Computed values

According to DFT-LDA, a neutral ruthenium vacancy defect in Mg3Ru in No. 139 (32-atom cell) has a DOS within ~0.4 eV of E_F of 0.538 states/eV per atom. At the r2SCAN+D3(BJ)-ATM level, hafnium replacing titanium in Ti4TaN4 in No. 87 (1 in 16) shows a DOS within ~0.4 eV of E_F of 0.389 states/eV per atom. According to r2SCAN+SOC, a neutral zirconium vacancy defect (next to 6 N) in Zr8Ge2C3N3 in No. 164 (48-atom cell) has a DOS within ~0.4 eV of E_F of 0.279 states/eV per atom. At the DFT (PBEsol) level, a neutral cobalt-on-copper antisite defect in CoCu2Al4 in No. 166 (28-atom cell) shows a DOS within ~0.4 eV of E_F of 0.507 states/eV per atom, a spin polarization near the Fermi level of -12.87 %, a total spin moment per cell of 2.616 μB and a largest local spin magnetic moment μ_spin of 0.681 μB. According to HISS, Ru4Al3B2 in No. 123 has a DOS within ~0.4 eV of E_F of 0.147 states/eV per atom. At the r2SCAN+D3(BJ) level, a neutral Al vacancy in TiTaAl2 in P4/mmm (32-atom cell) shows a DOS within ~0.4 eV of E_F of 0.593 states/eV per atom. At the HSE06 hybrid DFT level, a neutral iridium vacancy defect (next to 12 Ir) in RuIr7 in No. 225 (32-atom cell) shows a DOS within ~0.4 eV of E_F of 0.726 states/eV per atom. At the TM level, MnRu2As in No. 225 shows a DOS within ~0.4 eV of E_F of 0.549 states/eV per atom, a spin polarization near the Fermi level of 87.98 % and a largest local spin magnetic moment μ_spin of 3.342 μB. At the r2SCAN+SOC level, aluminum replacing cadmium in Na6CdGe2 in No. 12 (1 in 4) shows a DOS within ~0.4 eV of E_F of 0.192 states/eV per atom. According to DFT (PBEsol), a neutral yttrium-on-magnesium antisite defect (4-fold site) in Mg4YCu2 in No. 166 (28-atom cell) has a DOS within ~0.4 eV of E_F of 0.504 states/eV per atom. According to r2SCAN meta-GGA, a neutral niobium-on-tungsten antisite defect in Nb2WSi3C6 in No. 156 (48-atom cell) has a DOS within ~0.4 eV of E_F of 0.239 states/eV per atom. At the DFT-LDA level, Ag3Al5 in P4mm shows a DOS within ~0.4 eV of E_F of 0.314 states/eV per atom. At the DFT (PBEsol) level, a neutral Cu-on-Zn antisite in Ti6CuZn in P4/mmm (32-atom cell) shows a DOS within ~0.4 eV of E_F of 1.381 states/eV per atom. At the DFT-LDA level, manganese replacing niobium in NbPd2Al3 in No. 123 (1 in 4) shows a DOS within ~0.4 eV of E_F of 0.398 states/eV per atom, a spin polarization near the Fermi level of -0.99 %, a total spin moment per cell of 2.821 μB and a largest local spin magnetic moment μ_spin of 3.067 μB. According to HSE06 hybrid DFT, a neutral hydrogen interstitial defect in YMnPt6 in No. 123 (32-atom cell) has a DOS within ~0.4 eV of E_F of 0.449 states/eV per atom, a spin polarization near the Fermi level of -1.47 %, a total spin moment per cell of 23.36 μB and a largest local spin magnetic moment μ_spin of 4.378 μB. According to DFT (PBEsol), a neutral Mo-on-Ti antisite in TiMo7 in P4/mmm (32-atom cell) has a DOS within ~0.4 eV of E_F of 0.532 states/eV per atom. According to r2SCAN+SOC, bismuth replacing tin in TaSn2 in No. 151 (1 in 18) has a DOS within ~0.4 eV of E_F of 0.402 states/eV per atom. According to WC, rhodium replacing nickel in Ni3Si in No. 221 (1 in 24) has a DOS within ~0.4 eV of E_F of 0.692 states/eV per atom. According to MS-B86bl, a neutral zinc-on-aluminum antisite defect in CaZn2AlSi in No. 119 (25-atom cell) has a DOS within ~0.4 eV of E_F of 0.228 states/eV per atom. At the DFT-LDA level, Ti7C3N4 in R-3m shows a DOS within ~0.4 eV of E_F of 0.329 states/eV per atom. According to r2SCAN meta-GGA, Hf substituting for V in VCo3 in Pm-3m (12.5% Hf) has a DOS within ~0.4 eV of E_F of 0.841 states/eV per atom. According to HISS, Ta2Sn4Pt2PSe15 in No. 6 (middle pair) has a DOS within ~0.4 eV of E_F of 0.191 states/eV per atom. According to HISS, a neutral gallium-on-scandium antisite defect (8-fold site) in Sc4PdCu2Ga in No. 166 (32-atom cell) has a DOS within ~0.4 eV of E_F of 0.479 states/eV per atom. At the HSE12s level, a neutral zinc-on-titanium antisite defect in Ti2NbZn in No. 123 (32-atom cell) shows a DOS within ~0.4 eV of E_F of 0.755 states/eV per atom.